Calculated properties

1. Hf4S (001) surface (P2/c, No. 13), 8.6 Å film: DFT (LDA) (remark: doubtful: it includes the strain energy of another functional's geometry) γ_surf 2.19 J m-2
2. ordered ScP0.5As0.5 (11-20) surface (R-3m, No. 166), 3.8 Å film: DFT-HSE06 (remark: doubtful: it includes the strain energy of another functional's geometry) γ_surf 1.25 J m-2
3. RhNbO4 (001) surface (P2/c, No. 13), 12.8 Å film: BLYP (remark: doubtful: it includes the strain energy of another functional's geometry) γ_surf 1.12 J m-2
4. Nb4GaGe (101) surface (P4/mcc, No. 124), 4.0 Å film: DFT-HSE06 (remark: doubtful: it includes the strain energy of another functional's geometry) γ_surf 2.11 J m-2